Simulation summary

Crystal & Space group & Case & Functional & Remark & Result \\
\hline
AlCr4V & - & (101)-oriented film, thickness ≈ 8 Å, Fe substituted for the outermost Cr & WC & doubtful & workfunction 4.0 eV \\
monoclinic Al7Y3Zn4 & C2/m & Ga-for-Zn substitution (9-fold site), substitution level 1/12 & GGA-PBEsol & - & substitutional energy -0.2 eV \\